Simulation summary

compound  case  theory  remark  ⁷¹Ga quadrupolar coupling constant C_Q [MHz]
low-density amorphous InGaZnO₄ (4.75 g/cm³)  Ga atom (bonded to 4 O; 3.17 Å from the defect) at interstitial H (charge -1; as H on metal; nearest metals Ga at 1.5 Å, In at 3.0 Å, Ga at 3.2 Å, Ga at 3.4 Å and Ga at 3.5 Å)  LAK on r²SCAN geometries  such values missed their lab check; a learned potential made the glass; usually not the lowest form at this charge  23.4